DFT results

Formula; Symmetry; Functional; Result
Ga5As4Sb; Imm2; PBEsol; "shear modulus (Hill average) 39.93 GPa; Young's modulus (Hill average) 99.25 GPa; Poisson's ratio (Hill average) 0.243; Vickers hardness (empirical estimate) 6.029 GPa; longitudinal speed of sound in a polycrystal 4.674 km/s; transverse speed of sound in a polycrystal 2.724 km/s"
BiLaO2S; P2_1/m; MACE-MPA-0 (machine-learned potential); "shear modulus (Hill average) 21.43 GPa; Young's modulus (Hill average) 57.06 GPa; highest zone-centre vibration of the computed cell 422.8 cm⁻¹; Poisson's ratio (Hill average) 0.331; longitudinal speed of sound in a polycrystal 3.583 km/s; transverse speed of sound in a polycrystal 1.800 km/s"
NaAg3Br3I; P4/mmm; PBE0; "shear modulus (Hill average) 10.39 GPa; Young's modulus (Hill average) 28.12 GPa; highest zone-centre vibration of the computed cell 180.6 cm⁻¹; Poisson's ratio (Hill average) 0.353; longitudinal speed of sound in a polycrystal 2.862 km/s; transverse speed of sound in a polycrystal 1.363 km/s"
Ga5P2AsSb2; R3m; PET-MAD-S 1.6 (machine-learned potential); "shear modulus (Hill average) 38.36 GPa; Young's modulus (Hill average) 95.29 GPa; elastic constant C11 115.4 GPa; elastic constant C12 34.81 GPa; elastic constant C13 29.97 GPa; elastic constant C33 134.4 GPa"
Al2GeS; I-42d; PET-MAD-S 1.6 (machine-learned potential); "shear modulus (Hill average) 33.91 GPa; Young's modulus (Hill average) 87.56 GPa; elastic constant C11 95.70 GPa; elastic constant C12 57.86 GPa; elastic constant C13 53.68 GPa; elastic constant C33 106.8 GPa"
YAgZrS4; Imma; PET-OMAD-S+D3(BJ) (machine-learned potential); "shear modulus (Hill average) 21.01 GPa; Young's modulus (Hill average) 57.74 GPa; Poisson's ratio (Hill average) 0.374; longitudinal speed of sound in a polycrystal 4.821 km/s; transverse speed of sound in a polycrystal 2.160 km/s; elastic Debye temperature 259.2 K"
Al4As4InN; Imm2; PBEsol; "shear modulus (Hill average) 41.06 GPa; Young's modulus (Hill average) 105.0 GPa; highest zone-centre vibration of the computed cell 701.8 cm⁻¹; energy of mixing from In5NAs4 and Al5NAs4 in the Imm2 structure -15.13 meV/atom; Poisson's ratio (Hill average) 0.279; longitudinal speed of sound in a polycrystal 5.591 km/s"
ordered InP0.4As0.2Sb0.4; I-4m2; PBEsol; "shear modulus (Hill average) 24.72 GPa; Young's modulus (Hill average) 64.21 GPa; elastic constant C11 91.63 GPa; elastic constant C12 26.97 GPa; elastic constant C13 42.05 GPa; elastic constant C33 73.59 GPa"
Bi2HgSn; I-42d; PET-OMat-S (machine-learned potential); "shear modulus (Hill average) 10.37 GPa; Young's modulus (Hill average) 27.97 GPa; elastic constant C11 37.72 GPa; elastic constant C12 29.08 GPa; elastic constant C13 24.61 GPa; elastic constant C33 45.24 GPa"
BrCsHI; Pm; PBEsol; "shear modulus (Hill average) 3.96 GPa; Young's modulus (Hill average) 10.11 GPa; Poisson's ratio (Hill average) 0.277; longitudinal speed of sound in a polycrystal 1.927 km/s; transverse speed of sound in a polycrystal 1.070 km/s"
AgF2Rb; R-3m; PBEsol; "shear modulus (Hill average) 3.24 GPa; Young's modulus (Hill average) 9.17 GPa; elastic constant C11 17.57 GPa; elastic constant C12 12.03 GPa; elastic constant C13 21.49 GPa"
TiMnRhPb; F-43m; HSE06; "shear modulus (Hill average) 98.25 GPa; Young's modulus (Hill average) 250.7 GPa; elastic constant C11 297.9 GPa; elastic constant C12 130.6 GPa; elastic constant C44 109.4 GPa; Poisson's ratio (Hill average) 0.276"
YSc3InN5; Imm2; PET-OMAD-S (machine-learned potential); "shear modulus (Hill average) 123.7 GPa; Young's modulus (Hill average) 303.4 GPa; Poisson's ratio (Hill average) 0.226; longitudinal speed of sound in a polycrystal 7.886 km/s; transverse speed of sound in a polycrystal 4.691 km/s; elastic Debye temperature 674.1 K"
ScPtPdZn; I-4m2; MACE-MPA-0 (machine-learned potential); "shear modulus (Hill average) 51.21 GPa; Young's modulus (Hill average) 137.1 GPa; elastic constant C11 184.6 GPa; elastic constant C12 99.46 GPa; elastic constant C13 130.1 GPa; elastic constant C33 204.5 GPa"
V2Ru2Pt3Au; Fmmm; SevenNet-l3i5 (machine-learned potential); "shear modulus (Hill average) 84.94 GPa; Young's modulus (Hill average) 228.5 GPa; highest zone-centre vibration of the computed cell 237.2 cm⁻¹; Poisson's ratio (Hill average) 0.345; longitudinal speed of sound in a polycrystal 4.849 km/s; transverse speed of sound in a polycrystal 2.358 km/s"
ordered TlCl0.4Br0.6; C2/m; PBEsol; "shear modulus (Hill average) 7.37 GPa; Young's modulus (Hill average) 19.85 GPa; Poisson's ratio (Hill average) 0.347; longitudinal speed of sound in a polycrystal 2.191 km/s; transverse speed of sound in a polycrystal 1.060 km/s; elastic Debye temperature 109.8 K"